Simulation summary

When an In atom (neighbours O at 2.16, 2.16, 2.17, 2.22, 2.22 and 2.24 Å; nearest metal Ga at 3.05 Å; 5.52 Å from the defect) at an O vacancy holding one H (charge 0; as H on metal; the missing O was bonded to 2 In, 1 Ga and 1 Zn; nearest metals In at 1.6 Å, Ga at 2.3 Å, Zn at 2.3 Å, In at 2.4 Å and Ga at 3.4 Å) in amorphous InGaZnO4 cooled from the melt at 3 K/ps is calculated with r2SCAN meta-GGA (remark: not checked against measurements; a learned potential made the glass; it may ionize in a larger cell; this method's Ga and In couplings were 30 to 70% too small in two measured radicals; the isotropic part lacks core polarization; this form is never the stable one in HSE06), the isotropic ¹¹⁵In HFCC is 95.0 MHz, the smallest-magnitude eigenvalue of the In-115 hyperfine matrix is 94.5 MHz, the ¹¹⁵In A-tensor principal value (middle by absolute value) is 94.7 MHz and the ¹¹⁵In hyperfine coupling tensor principal component (largest in magnitude) is 96.0 MHz.
When an In atom (neighbours O at 2.02, 2.06, 2.08, 2.12 and 2.65 Å; nearest metal Zn at 2.88 Å; 4.08 Å from the defect) at an O vacancy (charge +1; the missing O was bonded to 3 In and 1 Zn; nearest metals Zn at 1.9 Å, In at 2.1 Å, In at 2.6 Å, In at 2.6 Å and In at 3.2 Å) in amorphous phase of In-Ga-Zn-O with 2:1:3 cation stoichiometry is calculated with LAK on r2SCAN geometries (remark: not checked against measurements; a learned potential made the glass; it may ionize in a larger cell; the isotropic part lacks core polarization; this form is never the stable one in HSE06), the isotropic ¹¹⁵In HFCC is 31.2 MHz, the smallest-magnitude eigenvalue of the In-115 hyperfine matrix is 29.9 MHz, the ¹¹⁵In A-tensor principal value (middle by absolute value) is 30.3 MHz and the ¹¹⁵In hyperfine coupling tensor principal component (largest in magnitude) is 33.4 MHz.
When an In atom (neighbours O at 2.07, 2.11, 2.16, 2.20 and 2.46 Å; nearest metal In at 3.05 Å; 2.33 Å from the defect) at an O vacancy (charge +1; the missing O was bonded to 4 In; nearest metals In at 2.2 Å, In at 2.3 Å, In at 2.5 Å, In at 2.7 Å and Ga at 3.3 Å) in amorphous In-Ga-Zn oxide (In:Ga:Zn = 4:1:1) is calculated with r2SCAN meta-GGA (remark: not checked against measurements; a learned potential made the glass; it may ionize in a larger cell; this method's Ga and In couplings were 30 to 70% too small in two measured radicals; the isotropic part lacks core polarization; this form is never the stable one in HSE06), the isotropic ¹¹⁵In HFCC is 1289 MHz, the smallest-magnitude eigenvalue of the In-115 hyperfine matrix is 1255 MHz, the ¹¹⁵In A-tensor principal value (middle by absolute value) is 1257 MHz and the ¹¹⁵In hyperfine coupling tensor principal component (largest in magnitude) is 1356 MHz.
We ran HSE06 on r2SCAN geometries on an In atom (neighbours O at 2.02, 2.10, 2.10 and 2.16 Å; nearest metal In at 3.34 Å; 4.11 Å from the defect) at an O vacancy (charge +1; the missing O was bonded to 3 In and 1 Ga; nearest metals In at 1.6 Å, Ga at 2.0 Å, In at 2.5 Å, In at 2.7 Å and Zn at 3.3 Å) in amorphous phase of In-Ga-Zn-O with 3:2:1 cation stoichiometry (remark: not checked against measurements; a learned potential made the glass; it may ionize in a larger cell; this method's Ga and In couplings were 30 to 70% too small in two measured radicals; the isotropic part lacks core polarization; this form is never the stable one in HSE06) and found that its isotropic ¹¹⁵In HFCC is 513 MHz, its smallest-magnitude eigenvalue of the In-115 hyperfine matrix is 509 MHz, its ¹¹⁵In A-tensor principal value (middle by absolute value) is 510 MHz and its ¹¹⁵In hyperfine coupling tensor principal component (largest in magnitude) is 519 MHz.
When an In atom (neighbours O at 2.02, 2.06, 2.07 and 2.19 Å; nearest metal In at 3.14 Å; 4.83 Å from the defect) at an O vacancy (charge +1; the missing O was bonded to 1 In, 1 Ga and 1 Zn; nearest metals In at 1.5 Å, Zn at 2.1 Å, Zn at 2.8 Å, Ga at 3.2 Å and Ga at 3.4 Å) in amorphous phase of In-Ga-Zn-O with 4:2:3 cation stoichiometry is calculated with LAK on r2SCAN geometries (remark: not checked against measurements; a learned potential made the glass; the isotropic part lacks core polarization; this form is never the stable one in HSE06), the isotropic ¹¹⁵In HFCC is 111 MHz, the smallest-magnitude eigenvalue of the In-115 hyperfine matrix is 107 MHz, the ¹¹⁵In A-tensor principal value (middle by absolute value) is 107 MHz and the ¹¹⁵In hyperfine coupling tensor principal component (largest in magnitude) is 119 MHz.
We ran HSE06 on r2SCAN geometries on an In atom (neighbours O at 2.13, 2.13, 2.14 and 2.24 Å; nearest metal Zn at 2.81 Å; 2.28 Å from the defect) with the most spin in its sphere at an O vacancy holding one H (charge 0; as H on metal; the missing O was bonded to 2 In and 1 Zn; nearest metals In at 2.3 Å, Zn at 2.5 Å, Zn at 2.6 Å, In at 2.7 Å and In at 2.8 Å) in amorphous In-Zn oxide (In:Zn = 1:5) (remark: not checked against measurements; a learned potential made the glass; the structure isn't a minimum in HSE06; this method's Ga and In couplings were 30 to 70% too small in two measured radicals; the isotropic part lacks core polarization; this form is never the stable one in HSE06) and found that its isotropic ¹¹⁵In HFCC is 2593 MHz, its smallest-magnitude eigenvalue of the In-115 hyperfine matrix is 2491 MHz, its ¹¹⁵In A-tensor principal value (middle by absolute value) is 2493 MHz and its ¹¹⁵In hyperfine coupling tensor principal component (largest in magnitude) is 2794 MHz.
We ran LAK on r2SCAN geometries on an In atom (neighbours O at 2.04, 2.10, 2.12, 2.21 and 2.24 Å; nearest metal In at 3.21 Å; 3.35 Å from the defect) at an O vacancy holding two H (charge +1; as two H on metals; the missing O was bonded to 3 In and 1 Zn; nearest metals In at 2.2 Å, In at 2.2 Å, In at 2.5 Å, Zn at 2.6 Å and In at 3.3 Å) in amorphous In-Zn oxide (In:Zn = 2:1) (remark: a learned potential made the glass; the structure isn't a minimum in HSE06; the isotropic part lacks core polarization; this form is never the stable one in HSE06) and found that its isotropic ¹¹⁵In HFCC is -24.4 MHz, its smallest-magnitude eigenvalue of the In-115 hyperfine matrix is -15.9 MHz, its ¹¹⁵In A-tensor principal value (middle by absolute value) is -28.3 MHz and its ¹¹⁵In hyperfine coupling tensor principal component (largest in magnitude) is -28.9 MHz.
We ran LAK on r2SCAN geometries on an In atom (neighbours O at 2.06, 2.13, 2.14, 2.16 and 2.31 Å; nearest metal Zn at 3.05 Å; 4.32 Å from the defect) at an O vacancy (charge +1; the missing O was bonded to 2 In and 2 Zn; nearest metals Zn at 1.7 Å, In at 2.1 Å, Zn at 2.3 Å, In at 2.4 Å and In at 3.8 Å) in amorphous phase of In-Ga-Zn-O with 3:1:1 cation stoichiometry (remark: not checked against measurements; a learned potential made the glass; it may ionize in a larger cell; the isotropic part lacks core polarization; this form is never the stable one in HSE06) and found that its isotropic ¹¹⁵In HFCC is 91.0 MHz, its smallest-magnitude eigenvalue of the In-115 hyperfine matrix is 89.0 MHz, its ¹¹⁵In A-tensor principal value (middle by absolute value) is 89.0 MHz and its ¹¹⁵In hyperfine coupling tensor principal component (largest in magnitude) is 97.0 MHz.
We ran r2SCAN meta-GGA on an In atom (neighbours O at 2.11, 2.11, 2.13, 2.21 and 2.28 Å; nearest metal Ga at 3.08 Å; 5.36 Å from the defect) at an O vacancy (charge +1; the missing O was bonded to 3 Ga; nearest metals Ga at 1.8 Å, Ga at 2.4 Å, Ga at 2.8 Å, Ga at 2.9 Å and Ga at 3.1 Å) in amorphous phase of In-Ga-Zn-O with 1:4:1 cation stoichiometry (remark: not checked against measurements; a learned potential made the glass; this method's Ga and In couplings were 30 to 70% too small in two measured radicals; the isotropic part lacks core polarization; this form is never the stable one in HSE06) and found that its isotropic ¹¹⁵In HFCC is 40.8 MHz, its smallest-magnitude eigenvalue of the In-115 hyperfine matrix is 39.0 MHz, its ¹¹⁵In A-tensor principal value (middle by absolute value) is 39.2 MHz and its ¹¹⁵In hyperfine coupling tensor principal component (largest in magnitude) is 44.0 MHz.
We ran HSE06 on r2SCAN geometries on an In atom (neighbours O at 2.08, 2.11, 2.14, 2.29 and 2.31 Å; nearest metal In at 3.06 Å; 2.13 Å from the defect) at an O vacancy (charge +1; the missing O was bonded to 4 In; nearest metals In at 1.9 Å, In at 2.1 Å, In at 2.3 Å, In at 2.5 Å and Ga at 3.4 Å) in amorphous indium gallium oxide with an atomic In:Ga ratio of 2:1 (remark: not checked against measurements; a learned potential made the glass; it may ionize in a larger cell; this method's Ga and In couplings were 30 to 70% too small in two measured radicals; the isotropic part lacks core polarization; this form is never the stable one in HSE06) and found that its isotropic ¹¹⁵In HFCC is 1012 MHz, its smallest-magnitude eigenvalue of the In-115 hyperfine matrix is 975 MHz, its ¹¹⁵In A-tensor principal value (middle by absolute value) is 977 MHz and its ¹¹⁵In hyperfine coupling tensor principal component (largest in magnitude) is 1082 MHz.
When the metal with the most spin at an O vacancy (charge +1) in amorphous indium zinc oxide with an atomic In:Zn ratio of 1:2 is calculated with LAK on r2SCAN geometries (remark: not checked against measurements; a learned potential made the glass; the isotropic part lacks core polarization; such forms are almost never the stable ones; most sites may ionize in a larger cell; some sites aren't minima in HSE06), the isotropic ¹¹⁵In hyperfine coupling (mean over 12 sites where that is In) is 2232 MHz, the A_iso(¹¹⁵In) (min. of 12 sites where that metal is In) is 1192 MHz, the highest ¹¹⁵In Fermi contact hyperfine coupling over 12 sites where the metal in question is In is 3681 MHz and the scatter (1σ) of the isotropic ¹¹⁵In hyperfine coupling (over 12 sites where that is In) is 666 MHz.
When an In atom (neighbours O at 2.05, 2.19, 2.20, 2.20, 2.29 and 2.31 Å; nearest metal Zn at 2.96 Å; 3.79 Å from the defect) at an O vacancy (charge +1; the missing O was bonded to 2 Ga and 2 Zn; nearest metals Zn at 1.6 Å, Ga at 1.8 Å, Ga at 2.3 Å, Zn at 2.4 Å and Ga at 3.4 Å) in amorphous In-Ga-Zn oxide (In:Ga:Zn = 1:3:2) is calculated with HSE06 on r2SCAN geometries (remark: not checked against measurements; a learned potential made the glass; this method's Ga and In couplings were 30 to 70% too small in two measured radicals; the isotropic part lacks core polarization; this form is never the stable one in HSE06), the isotropic ¹¹⁵In HFCC is 43.9 MHz, the smallest-magnitude eigenvalue of the In-115 hyperfine matrix is 42.9 MHz, the ¹¹⁵In A-tensor principal value (middle by absolute value) is 43.3 MHz and the ¹¹⁵In hyperfine coupling tensor principal component (largest in magnitude) is 45.5 MHz.